Simulation summary

* CsRbLi2Br4 (space group Imm2), +3.6% [100]/[010] shear strain: DD-PBE0 computed direct gap E_g,dir 6.935 eV
* Ca5Ga2N4 (space group Cmce): MS0 (remark: doubtful: it includes the strain energy of another functional's geometry) formation energy per atom -0.79 eV per atom
* K2TaNbO6 (space group Cm): DFT-r2SCAN atomic volume 12.8 A^3/atom
* HfGeO4 (space group I-4m2): DFT-HSE06 compression modulus 198 GPa [expt.: HfGeO4 (I41/a): bulk modulus = 242 GPa]
* AuAl2S3I (space group Cm): vdW-DF-C09 CBM effective mass 0.21 m₀
* Sc5AsSe4 (space group Immm): AM05 computed electronic band gap 0.00 eV
* CsKOsO4 (space group I-4), in the unit cell of CsRbOsO4: MACE-MPA-0 (machine-learned potential) Voigt–Reuss–Hill shear modulus 3.62 GPa, Young's modulus E in the Hill approximation 10.04 GPa, second-order elastic constant C11 22.02 GPa, second-order elastic constant C12 12.35 GPa, second-order elastic constant C13 10.34 GPa, second-order elastic constant C33 23.52 GPa
* H-type La2Si2O7, under uniaxial strain of -0.8% in the [010] direction: DFT-r2SCAN energy relative to the unstrained structure 0.410 meV atom⁻¹, longitudinal stress in uniaxial tension (+) or compression (−) -1.249 GPa
* Ga2AlAs2P (space group P3m1): PET-OMAD-S (machine-learned potential) atomic volume 21.9 A^3/atom
* V5InC2 (space group Immm): DFT-PBEsol formation energy per atom -0.32 eV per atom
* Zn2TiSe4 (space group I-42m): GW (G0W0 from HSE06) computed direct gap E_g,dir 2.836 eV
* Mo3Ta5 (space group P4/mmm): DFT-r2SCAN formation energy per atom -0.16 eV per atom
* Hf2Se3 (space group C2/m), in the unit cell of Hf2S3: SevenNet-0 (machine-learned potential) Voigt–Reuss–Hill shear modulus 42.77 GPa, Young's modulus E in the Hill approximation 113.2 GPa, ν_H 0.323, polycrystalline longitudinal sound velocity 4.052 km/s, transverse elastic wave velocity in the polycrystal 2.071 km/s, Θ_D (elastic) 255.4 K
* MgGeS2 (space group P4/mmm): DFT-r2SCAN lattice constant a 3.748 Å, unit cell dimension c 5.293 Å, crystal density 3.598 g/cm3, average nearest-neighbor distance ⟨d_NN⟩ 2.646 Å
* BaY2N2 (space group I4/mmm): PET-MAD-S 1.6 (machine-learned potential) atomic volume 22.1 A^3/atom
* Y5ScPt3Pd3 (space group Imm2): DFT-PBEsol frequency of the lowest Γ-point optical mode (negative values denote imaginary frequencies) 38.49 1/cm